Calculated properties

1. Ru5 cluster adsorbed on clean alpha-MoO3(010), adsorbed without reacting with the surface: rev-vdW-DF2 (remark: the same calculation in r2SCAN+rVV10 missed its lab check; may include a change of the surface itself; an atom lies within the surface) energy of the heaped or upright form less the flat-lying form 0.47 eV
2. the reaction PtCl* + H* → Pt* + HCl* on Si-terminated PtSi(011) (axes b < a < c): rev-vdW-DF2 (remark: this method missed its lab check; only an estimate, as no saddle converged) activation energy Ea (reference: reactants adsorbed separately) 1.74 eV
3. the reaction N2H4* + O* → NH2NH* + OH* on Ru(10-15): r2SCAN+rVV10//rev-vdW-DF2 (remark: not checked against measurements) ΔEr (each adsorbed species calculated separately) -0.18 eV
4. interstitial O in a TiN(001)/a-HfO2/TiN(001) stack, 1.9 Å from the outermost electrode layer at interface 2, areal density 8.6×10¹³ cm⁻²: LAK (remark: one site in one model; the defect moves or rebonds away from this site; includes a wider rearrangement of the stack; not checked against measurements) E^f at EF of the metal electrode, vs. O2 molecules -4.94 eV
5. Lu + Pt system (two neutral atoms in free space), lowest-lying electronic state obtained: scalar-relativistic r2SCAN relative energy E_rel of the second-lowest vs. the lowest electronic configuration found at 1.1 Å 0.31 eV, relative energy E_rel of the second-lowest vs. the lowest electronic configuration found at 1.2 Å 0.26 eV, relative energy E_rel of the second-lowest vs. the lowest electronic configuration found at 1.4 Å 0.27 eV, relative energy E_rel of the second-lowest vs. the lowest electronic configuration found at 1.5 Å 0.54 eV, relative energy E_rel of the second-lowest vs. the lowest electronic configuration found at 1.6 Å 0.79 eV
6. interstitial F in amorphous InGaZnO4 (cooled at 3 K/ps), at a site where it rests at charge -1 as a fluoride ion, with F bonded to Zn at 2.05 Å, Zn at 2.20 Å, In at 2.31 Å, In at 2.51 Å, Fermi level at the conduction band minimum, against ½F2: HSE06 hybrid DFT (remark: a learned potential made the glass; not checked against measurements; one site in one model; includes a lasting rearrangement of the glass) E^f (q = -1) -2.93 eV
7. amorphous HfO2 slab with a coverage of 6.7 OH nm⁻², holding the Ru(dmbd)(CO)2 fragment left when Ru(dmbd)(CO)3 loses CO, reaction Ru(dmbd)(CO)2* + H2 → Ru(dmbd)(CO)(H2)* + CO, 1.19 nm² slab cell, gas phase at 10 Pa: transition-state theory on r2SCAN+rVV10 (remark: not checked against measurements; a higher saddle may lie on the way; one patch of a glass that a learned potential made; the ligand could probably leave far faster unaided; the precursor's own reaction is doubtful; the saddle covers only part of the step; with estimated vibrations) log10 of the net turnover frequency in s⁻¹ at 150 °C, neglecting competing reactions -11.8, log10 of the net turnover frequency in s⁻¹ at 250 °C, neglecting competing reactions -8.6, log10 of the net turnover frequency in s⁻¹ at 350 °C, neglecting competing reactions -6.3, log10 of the net turnover frequency in s⁻¹ at 450 °C, neglecting competing reactions -4.7
8. gas-phase reaction SbMe3 + HF → SbMe2F + CH4: PBE0-D3(BJ) imaginary frequency of the transition state (absolute value) 1013 cm-1, breaking F-H bond length in the transition state 1.259 Å, breaking Sb-C bond length in the transition state 2.507 Å, d(C-H) of the forming bond in the transition state 1.294 Å, d(Sb-F) of the forming bond in the transition state 2.319 Å
9. the reaction Ta(HF)(NH)F2* → Ta(NH)F2* + HF* on N-terminated ε-TaN(10-11): rev-vdW-DF2 (remark: freeing the products takes more than this barrier; a reactant or product has no intact minimum) Ta-F bond length in the transition state (breaking bond) 2.98 Å, magnitude of the imaginary vibrational wavenumber at the saddle point, slab kept rigid 52 cm-1, net Bader charge on the adsorbate in the activated complex -0.37 e, ΔE_ZPE‡ for the forward reaction -0.01 eV
10. ligand exchange [Ti(OH)4(H2O)2] + H2NSO3⁻ + H⁺ → [Ti(H2NSO3)(OH)3(H2O)2] + H2O in water, ligand, in any protonation state: sulfamate: ωB97M-V/SMD//B3LYP-D4 with 12 explicit outer waters plus a DLPNO-CCSD(T) correction found without them (remark: not checked against measurements, and ωB97M-V/SMD's mean absolute error on binding constants is 1.8 log units) common logarithm of the reaction equilibrium constant at 25 °C 8.0
11. cyclo[CH(SiCl3)CHCHCHCH] adsorbed on Ni/Si-terminated NiSi(010) (axes b < a < c): r2SCAN+rVV10//rev-vdW-DF2 (remark: the same calculation in rev-vdW-DF2 missed its lab check on binding energies) G_ads (harmonic), 10 Pa, 200 °C -1.16 eV, G_ads (harmonic), 10 Pa, 300 °C -0.85 eV, G_ads (harmonic), 10 Pa, 400 °C -0.53 eV
12. a 5-layer stack of MoS2 in AbA BcB CaC AbA BaB stacking, sites lettered from the bottom, anions in capitals: optB86b-vdW (remark: not checked against measurements) Ev vs. top-surface vacuum level -5.548 eV, energy of the conduction band bottom with the top-side vacuum level set to zero -4.602 eV
13. Si(001)-2×1 with all other surface sites capped by H, band of the Ge-H stretch of GeH2 bonded to two Si (the lower in wavenumber of 2 such; one mode per cell) at the reacting site before the step Cl* + H* → HCl(g) (with one atom from each of two neighbouring top atoms that aren't dimerised (SiH-Cl and GeH-H); each site atom also has an outer H), cell covering 2.4 square nanometres: DFT (PBEsol) (remark: not checked against measurements; rough, from few k-points) in-plane infrared intensity Ix + Iy per cell 230 km/mol
14. gaseous ReBr, name: rhenium monobromide: ωB97M-V//ωB97X-D3(BJ) (remark: a ground state's spin is unsure) quintet electronic energy relative to the septet -0.07 eV
15. CCHCHCH(C)O* → CHCHC* + CCHO* on Ir(211): rev-vdW-DF2 (remark: not checked against measurements) ΔEr (each adsorbed species calculated separately) -0.66 eV
16. solution-phase exchange [AsO2(HO2)(OH)]⁻ + H2O2 ⇄ [AsO2(HO2)2]⁻ + H2O (solvent: water), ligand, in any protonation state: peroxide: ωB97M-V/C-PCM//B3LYP-D4 with no outer waters (remark: not checked against measurements, and ωB97M-V/SMD's mean absolute error on binding constants is 8.1 log units) common logarithm of the reaction equilibrium constant at 25 °C -3.4
17. clean Mo(110) surface, C atom (in C8H10O2Ru; bonded to 2 H, C and Ru; one of 2 alike) of the adsorbed product of the step Ru(dmbd)(CO)3 → Ru(dmbd)(CO)2* + CO* (dmbd = 2,3-dimethylbutadiene), coverage = 0.89/nm2: r2SCAN+rVV10 (remark: the product may have lower forms) bond distance R(C–H) 1.08 Å, carbon–carbon bond length 1.43 Å, bond distance R(C–Ru) 2.17 Å, height above the topmost non-hydrogen atom of the adsorbate-free surface 4.0 Å
18. In2O3 in the amorphous state, O atom (bonded to 3 In at 2.05 to 2.15 Å), defect-free, melt-quenched sample 2: LAK on r2SCAN geometries (remark: such values missed their lab check; a learned potential made the glass) NQCC C_Q for ¹⁷O -3.51 MHz
19. first TS of Ge-O cleavage (GeO2 cluster model GeCl2(OH)-OGeH3, etchant HF with H3O⁺, aqueous), 3 further explicit waters, etchant at 1 mol/L, its parts already together, associative path; at this point: Ge-F forms and H transfer: B3LYP-D4/C-PCM interatomic distance r(Ge-O) for the bond to the departing group 1.768 Å, imaginary frequency (absolute value) 193 cm-1, internuclear distance of the nascent Ge–F bond 2.375 Å, entering group–reaction centre–leaving group angle 81 degrees
20. amorphous In-Ga-Zn-O (In:Ga:Zn = 1:1:4), Zn atom (bonded to 4 O; 2.80 Å from the defect) at interstitial H (charge +1; as a hydroxyl; nearest metals Zn at 2.4 Å, Zn at 2.4 Å, Zn at 2.5 Å, Zn at 2.7 Å and Zn at 2.8 Å): LAK on r2SCAN geometries (remark: such values missed their lab check; a learned potential made the glass) C_Q (e²qQ/h) of ⁶⁷Zn 23.2 MHz
21. [Zn(OH)2(H2O)3] in water, trigonal bipyramidal, spin multiplicity 1: ωB97M-V/SMD//B3LYP-D4 with 12 explicit outer waters mean total intrinsic atomic orbital (IAO) charge of the outer-shell waters -0.14 e
22. osmium (#194), unsupported (10-10) film with a thickness of 1.19 nm, made, 10-atomic-layer slab, Os-terminated on both sides with an unrelaxed first interlayer spacing of 0.79 Å: PBEsol on rescaled r2SCAN geometries (remark: this method missed its lab check on elements' work functions) Φ 5.20 eV
23. the gas-phase ligand exchange GaF3 + Al(CH3)2Cl → GaClF2 + Al(CH3)2F: PW6B95-D3(BJ)//ωB97X-D3(BJ) (remark: not checked against measurements) ΔrH(298 K) -58.3 kJ/mol
24. few-layer MoSe2 (N = 4) stacked as AbA–BaB–AcA–CaC, stacking listed bottom to top, anions in uppercase: optB86b-vdW (remark: not checked against measurements) interplanar spacing across the van der Waals gap between layers 1 and 2 from the bottom 3.173 Å, interplanar spacing across the van der Waals gap between layers 2 and 3 from the bottom 3.168 Å, interplanar spacing across the van der Waals gap between layers 3 and 4 from the bottom 3.172 Å
25. model structure 2 for Si3N4 capped with SiO2, mean line of the regular O atoms inside the amorphous SiO2 in a stack: PBEsol ΔSCF on HSE06 geometries (remark: one small model of the interface) O 1s core-electron binding energy (CEBE) relative to Ev of amorphous Si3N4, after one-point calibration to experiment 532.17 eV
26. amorphous Al2O3 with 7.2×10¹⁴ OH/cm², reaction Si2H6 → SiH2(SiH3)* + H*, cell footprint 1.11 nm²: ωB97M-V//r2SCAN+rVV10 (remark: not checked against measurements; a product has no bond to the surface, and might desorb; one patch of a glass that a learned potential made; the slab has a lower form) reaction energy before product desorption, relative to the separated reactants -0.30 eV
27. w-Al0.83Sc0.17N:La with La at 4.17% of cation sites, unstressed, disorder represented by a single Al38Sc8La2N48 quasirandom cell: r2SCAN+rVV10 calculated density 3.567 g/cc, effective polar phonon frequency normal to the c axis 601 cm-1, effective polar phonon frequency along the c axis 521 cm-1
28. the gas-phase insertion Ru(CH3)Cp(CO)2 + SiH2 → Ru(SiH2CH3)Cp(CO)2: PBE0-D3(BJ)//ωB97X-D3(BJ) (remark: the same calculation in ωB97M-V missed its lab check on transition metals' reaction enthalpies) ΔrH(298 K) -370.5 kJ/mol
29. chlorine replacing ruthenium at a Σ5 (210)[001] symmetrical tilt boundary in CsCl-structured RuAl, areal solute density 0.84 atoms/nm²: RPBE (remark: not checked against measurements) segregation energy at the most favourable site relative to the corresponding bulk RuAl site, negative if bound -1.21 eV
30. clean W(110) surface, reaction HfCp(NMe2)3 → C11H22HfN3* + H* (by C-H scission; HfCp(NMe2)3 = (cyclopentadienyl)tris(dimethylamido)hafnium) at a full inhibitor layer of octylphosphonic acid (bound by OctPO3H2 → PC8H18O3* + ½ H2; 5.4 per nm²), less one molecule per cell,, 1.48 nm² slab cell, gas phase at 10 Pa: transition-state theory on optB88-vdW//r2SCAN+rVV10 (remark: not checked against measurements; a surface atom is drawn up, over an unknown barrier; from a constrained structure, not a true saddle; the reference layer relaxed to a lower form; with estimated vibrations) log k (base 10, k in s⁻¹) for the surface reaction from the adsorbed state at 250 °C -71.7
31. adsorbate layer of AlF on Al3Ti(110) with Al termination, 1.4 nm² of surface per periodic cell: rev-vdW-DF2 electron work function at a surface coverage of 0.7 nm⁻² 4.59 eV, average net Bader charge on each adsorbate at 0.7 nm^-2 -0.21 e, electron work function at a surface coverage of 2.1 nm⁻² 4.92 eV, average net Bader charge on each adsorbate at 2.1 nm^-2 -0.11 e, electron work function at a surface coverage of 6.4 nm⁻² 5.23 eV, average net Bader charge on each adsorbate at 6.4 nm^-2 -0.14 e
32. 2-atom Ir cluster on the bare TaC(100) surface, most stable cluster geometry obtained, surface reaction not included: r2SCAN+rVV10 (remark: this method missed its lab check) Eb/n relative to isolated adatoms (positive = attractive) 0.55 eV, adatom detachment energy (one atom, final state an isolated adatom) 1.09 eV, energy per metal atom referenced to the bulk phase of the metal 1.35 eV, per-atom atomization energy of the supported cluster, to free atoms and the bare surface 6.22 eV